| Formula | Case | Method | Remark | Quadrupole coupling C_Q of ⁷¹Ga [MHz] |
|---|---|---|---|---|
| reduced-density amorphous InGaZnO4 (ρ = 5.53 g cm⁻³) | Ga atom (bonded to 4 O; 3.82 Å from the defect) at an O vacancy holding two H (charge +2; as one H on metal and a hydroxyl; the missing O was bonded to 1 In, 1 Ga and 1 Zn; nearest metals Zn at 1.9 Å, In at 2.1 Å, Ga at 2.7 Å, Zn at 3.4 Å and Zn at 3.4 Å) | LAK on r²SCAN geometries | such values missed their lab check; a learned potential made the glass | 18.1 |